First-principles data

According to r2SCAN, YNiB4 (space group I4/mmm) has a temperature coefficient of resistivity at room temperature of 0.50 % per K, a volume resistivity at 77 K of 2.2 uOhm cm, a 300 K resistivity of a 8 nm line along the most conductive of the three axes of 54 uOhm cm, a current-weighted electron mean free path at room temperature of 7.6 nm, a Drude scattering time τ at room temperature of 19 fs and an electronic thermal conductivity from the Wiedemann–Franz law at room temperature of 22 W/m·K.

At the PBEsol+SOC level, NiAs-type PtSn (space group P63/mmc) shows a temperature coefficient of resistivity at room temperature of 0.34 % per K, a volume resistivity at 77 K of 1.8 uOhm cm, a 300 K resistivity of a 8 nm line along the most conductive of the three axes of 17 uOhm cm, a current-weighted electron mean free path at room temperature of 13 nm, a Drude scattering time τ at room temperature of 12 fs and an electronic thermal conductivity from the Wiedemann–Franz law at room temperature of 84 W/m·K.

At the r2SCAN level, ZrB12 (space group Fm-3m) shows a temperature coefficient of resistivity at room temperature of 0.39 % per K, a volume resistivity at 77 K of 3.3 uOhm cm, a 300 K resistivity of a 8 nm line along the most conductive of the three axes of 30 uOhm cm, a current-weighted electron mean free path at room temperature of 6.5 nm, a Drude scattering time τ at room temperature of 5.5 fs and an electronic thermal conductivity from the Wiedemann–Franz law at room temperature of 36 W/m·K.

At the r2SCAN level, WPt (space group Pmma) shows a temperature coefficient of resistivity at room temperature of 0.36 % per K, a volume resistivity at 77 K of 2.5 uOhm cm, a 300 K resistivity of a 8 nm line along the most conductive of the three axes of 15 uOhm cm, a current-weighted electron mean free path at room temperature of 7.3 nm, a Drude scattering time τ at room temperature of 11 fs and an electronic thermal conductivity from the Wiedemann–Franz law at room temperature of 45 W/m·K.

At the PBEsol+SOC level, LaIr2Si2 (space group P4/nmm) shows a temperature coefficient of resistivity at room temperature of 0.37 % per K, a volume resistivity at 77 K of 7.5 uOhm cm, a 300 K resistivity of a 8 nm line along the most conductive of the three axes of 42 uOhm cm, a current-weighted electron mean free path at room temperature of 3.9 nm, a Drude scattering time τ at room temperature of 8.3 fs and an electronic thermal conductivity from the Wiedemann–Franz law at room temperature of 17 W/m·K.

According to r2SCAN, Ca2Cu5Al5 (space group Pmmm) has a temperature coefficient of resistivity at room temperature of 0.38 % per K, a volume resistivity at 77 K of 1.8 uOhm cm, a 300 K resistivity of a 8 nm line along the most conductive of the three axes of 18 uOhm cm, a current-weighted electron mean free path at room temperature of 11 nm, a Drude scattering time τ at room temperature of 14 fs and an electronic thermal conductivity from the Wiedemann–Franz law at room temperature of 55 W/m·K.

At the r2SCAN level, Sr4Rh (space group Cmce) shows a temperature coefficient of resistivity at room temperature of 0.34 % per K, a volume resistivity at 77 K of 4.8 uOhm cm, a 300 K resistivity of a 8 nm line along the most conductive of the three axes of 52 uOhm cm, a current-weighted electron mean free path at room temperature of 15 nm, a Drude scattering time τ at room temperature of 34 fs and an electronic thermal conductivity from the Wiedemann–Franz law at room temperature of 34 W/m·K.

According to r2SCAN, o-MAX ScMo2AlC2 has a temperature coefficient of resistivity at room temperature of 0.43 % per K, a volume resistivity at 77 K of 9.3 uOhm cm, a 300 K resistivity of a 8 nm line along the most conductive of the three axes of 98 uOhm cm, a current-weighted electron mean free path at room temperature of 2.9 nm, a Drude scattering time τ at room temperature of 7.8 fs and an electronic thermal conductivity from the Wiedemann–Franz law at room temperature of 8.9 W/m·K.